Computed values

HSE06 gives In3GaO6 (space group R3) a computed minimum direct band gap of 3.15 eV and a computed energy gap including spin-orbit interaction of 3.07 eV.

r2SCAN predicts that the (100) surface of Na2Ti3O7 (space group P21/m) has a specific surface energy of 0.5 J/m².

r2SCAN gives CoNb$_{3}$(211) surface (space group Pm-3n, No. 223) a specific surface energy of 2.5 J/m².

r2SCAN predicts that W$_{3}$Si$_{4}$ (space group I4/mmm, No. 139) has an incompressibility of 248 GPa.

r²SCAN+rVV10 predicts that Cu$_{2}$GeTe$_{2}$S (space group Cc, No. 9) has a volume of 23 A^3/atom.

r²SCAN+rVV10 predicts that Bi$_{4}$AuRh (space group P4/mmm, No. 123) has a density ρ of 11.93 g/cm^3, a ΔE vs. competing phases of 30 meV per atom, a cohesion energy of 3.39 eV atom⁻¹ and a density of states at the Fermi level of 0.33 per eV per atom.

Boltzmann equation in the hybrid HSE06 predicts that CrMnF$_{5}$ (space group C2/c, No. 15) (remark: without scattering by spins) has a ratio of largest to smallest principal lattice thermal conductivity at 300 K from the phonon Boltzmann equation at the HSE06 level of 2.23, a lowest directional lattice thermal conductivity at 300 K from the Boltzmann transport equation with HSE06 of 1.42 W/(m K) and an orientation-averaged phonon thermal conductivity at 300 K calculated with the HSE06 hybrid functional of 2.2 W/(m K).

r²SCAN+rVV10 gives In$_{4}$K$_{14}$O$_{13}$ (space group P2$_{1}$/c, No. 14) a formation energy from the elements of -1.6 eV atom⁻¹.